DFT results

Agᵢ in α-Al₂O₃ (R3̄c, #167) (charge +2, spin 1/2, about Ci symmetry, nucleus: O with 4 Al at 1.89 to 2.13 Å and 1 Ag at 2.18 Å, 2.18 Å from the atom with the most spin, mean of 2 alike) was studied in PBEsol on HSE06 geometries, where its Fermi contact hyperfine coupling a_iso of ¹⁷O equals 3.65 MHz, its anisotropic part b of the ¹⁷O hyperfine interaction (A∥ = a_iso + 2b) equals 0.09 MHz, its ¹⁷O quadrupole coupling constant equals 1.87 MHz and its N↑ − N↓ in the atom's Voronoi cell equals -0.005 electrons.
a shorted capacitor of tetragonal (P4mm) PbZr0.5Ti0.5O3 (001) between Cu(001) electrodes (16 cation planes thick, ending in (Zr,Ti)O2 below and PbO above, ordered alloy, fcc Cu strained to fit the film, single domain) was studied in r2SCAN+rVV10 (remark: not checked against measurements; an interface reacted), where its ΔΦBn (mean of top and bottom interfaces, up minus down polarization) equals 0.54 eV, its ΔE (Pup state minus P_down state) equals -0.87 J/m2 and its first-order offset voltage applied to the top electrode to make Pup and P_down equally stable equals 0.54 V.
Within r2SCAN, nitrogen substituting for silicon with added hydrogen close to the interface between HfO₂ and Si(001) (1.8 Å into the Si from interface 1, the upper (001) face of Si against HfO2) (remark: one site in one model; includes a wider rearrangement of the stack; the passivant doesn't stay bonded at the defect; not checked against measurements) is found to have a binding energy of H relative to a free H atom (positive if bound), charge state +1 before and after binding of 1.57 eV and a binding energy of H relative to a free H atom (positive if bound), charge state -1 before and after binding of 1.80 eV.
Within r2SCAN with semicore states, an O atom (bonded to 2 Ga and 1 Zn at 1.83 to 1.99 Å) in amorphous Ga-Zn oxide (Ga:Zn = 1:1) (defect-free, quenched sample 6) (remark: such values missed their lab check; a learned potential made the glass) is found to have a ¹⁷O quadrupole coupling constant (C_Q) of 5.92 MHz.
the reaction CH3NC* → CH2NC* + H* on Al/Ru-terminated RuAl(110) was studied in r2SCAN+rVV10//rev-vdW-DF2 (remark: not checked against measurements; the slab's lower magnetic state isn't used), where its ΔE_rxn (species adsorbed separately) equals 0.22 eV.
Within r2SCAN, the (Be_Ga + Beᵢ) complex in hexagonal GaN (charge +1, Cs symmetry, atom: the defect's Be with the shorter distance to its nearest N, with 3 N and 1 Be as neighbours) is found to have an Einstein wavenumber ν̃_E in the stiffest direction with the remaining atoms held fixed of 908 cm⁻¹, a middle principal Einstein frequency of the atom with the rest of the lattice held fixed of 495 cm⁻¹ and an Einstein wavenumber along the softest principal axis (all other atoms fixed) of 417 cm⁻¹.
interstitial H near the interface of SiO₂ on the polar faces of GaN (1.6 Å into the amorphous SiO2 from interface 1, the Ga face, (0001), of GaN against SiO2, bonded to 1 O at charge +1, bonded to 1 Ga at charge -1, Fermi level at the VBM of GaN, against H2 molecules) was studied in HISS (remark: one site in one model; the H stays a proton, with its electrons on the stack's own atoms; not checked against measurements), where its formation energy, charge state 0 equals 0.54 eV.
Within ωB97M-V/SMD//B3LYP-D4, the third saddle point in the aqueous-phase reaction of HF₂⁻ with the Si-Si bond of Si(OH)₃-SiF₃ (Si cluster model) (3 further explicit waters, etchant at 1 mol/L, associative path; at this point: Si-O forms and 2 H transfers) is found to have a net atomic charge of the silicon centre from intrinsic atomic orbitals of 1.97 e and an IAO-derived partial atomic charge on the Si being displaced of 1.35 e.
adsorbed Al(CH₃)₂Cl on the aluminum-terminated (110) surface of Al₃Ta already bearing 8.6 CH₃O per square nanometer (1.4 nm² cell) was studied in rev-vdW-DF2 (remark: an adsorbed state may be short-lived; the layer has a lower arrangement that the search missed), where its r_max(Al–C), adsorbate-internal bonds equals 1.96 Å and its Al–Cl bond length in the adsorbate equals 2.15 Å.
Within rev-vdW-DF2, a 5-atom Mg cluster on bare monoclinic HfO2(-111) (lowest form found, unreacted with the surface) (remark: the same calculation in r2SCAN+rVV10 missed its lab check; rests on an intact structure that is metastable against reacting with the surface; a cluster changed between flat and heaped in this method) is found to have a cluster binding energy per atom vs. separated adatoms on the surface (positive = bound) of 0.22 eV and a binding energy of one atom to the rest of the adsorbed cluster, relative to an isolated adatom (positive if bound) of 0.44 eV.
Within r2SCAN-D4/SMD//B3LYP-D4, the aqueous oxidation of the Ge-Ge bond of GeH3-GeH3 (a cluster model of germanium) by H2O2 (3 further explicit waters, etchant at 1 mol/L, one-step oxidation) (remark: this method missed its lab check) is found to have a transition-state Gibbs free energy relative to separated reactants, formation of 2 Ge-O bonds with Ge-Ge and O-O cleavage at 25 °C of 136.0 kJ mol⁻¹.
oxygen vacancy near the a-HfO₂/a-Al₂O₃ interface (0.1 Å into the amorphous Al2O3 from interface 1, at a site bonded to 1 Al + 2 Hf) was studied in HISS (remark: one site in one model; the glass itself may hold the carrier; the defect moves or rebonds away from this site; a lower structure may be missing; the same calculation in HSE06 missed its lab check), where its defect level (+2/-1) above EV of a-HfO₂ equals 5.55 eV.
the H-decorated V_O near the interface of Hf₀.₅Zr₀.₅O₂/SiO₂/Si(001) (0.1 Å into the amorphous Hf0.5Zr0.5O2 from interface 2, the first interface of SiO2 with Hf0.5Zr0.5O2) was studied in HSE06 (remark: one site in one model; the passivant doesn't stay bonded at the defect; its depth differs with its charge), where its net spin polarization N↑ − N↓ in charge state 0 equals 1 μB, its H–O bond length, the shortest bond of the H atom, in charge state 0 equals 0.967 Å, its q_IAO(H), charge state 0 equals 0.43 e and its highest Hirshfeld atomic spin density, on Zr, q = 0 equals 0.35 μB.
Within HISS, Ca on Ga's site next to a vacancy of Ga in beta-Ga2O3 (C2/m) (on the Ga site with 4 O neighbours at a mean 1.84 Å and the Ga site with 6 O neighbours at a mean 2.00 Å, net spin 2 μB at charge 0 and 1 μB at charge -1) (remark: the same atoms are lower as another defect; such barriers missed their lab check, and real ones can be far lower) is found to have a ΔEb for electron capture, q = 0 (classical, from potential energy curves along the configuration coordinate) of 0.42 eV and a non-radiative electron-capture barrier by Marcus theory, starting from charge state 0 of 0.47 eV.
Within LAK with a full core hole on r2SCAN geometries, an O atom (neighbours Ga at 1.85 Å (which has 4 O), Zn at 1.90 Å (4 O), In at 2.17 Å (6 O)) in non-crystalline In–Ga–Zn oxide with [In]:[Ga]:[Zn] = 3:2:1 (defect-free, quenched sample 4, 1 eV broadening, energy scale calibrated to ZnO's measured peak) (remark: such values missed their lab check; a learned potential made the glass) is found to have an onset energy of the oxygen K-edge NEXAFS spectrum at the 0.25 Mb level of 531.80 eV, a center of gravity of the O K-edge absorption from 528 to 548 eV of 538.58 eV, an E_peak (O K-edge XAS, peak 1 of 3) of 533.2 eV, a hν at the 2nd of 3 O K-edge absorption maxima of 535.5 eV and an oxygen K-edge NEXAFS peak position (3rd peak out of 3) of 537.4 eV.
the W monomer on Ta(110) with a quarter of the first-layer atoms replaced by Ga was studied in transition-state theory on r2SCAN+rVV10 (remark: not checked against measurements; the added element's arrangement is assumed), where its single-path hopping rate in the most favourable direction at 25 °C equals 2.4e-14 s⁻¹, its single-path hopping rate in the most favourable direction at 100 °C equals 4.3e-09 s⁻¹, its single-path hopping rate in the most favourable direction at 250 °C equals 0.0042 s⁻¹ and its single-path hopping rate in the most favourable direction at 400 °C equals 8.8 s⁻¹.